First-principles data

the gas-phase conversion of BBr(NH₂)₂ to B(NH₂)₃ via protonolysis by NH₃ with release of HBr was studied in ωB97X-D3(BJ), where its length of the first reactant's boron–bromine bond undergoing reaction equals 1.96 Å, its MBO(B–Br) for the reacting bond in the first reactant equals 1.16, its q(B) (Hirshfeld, reactant 1) equals 0.17 e, its second reactant's reacting H–N bond length equals 1.01 Å and its BO_Mayer(H–N) of the reacting bond in reactant 2 equals 1.00.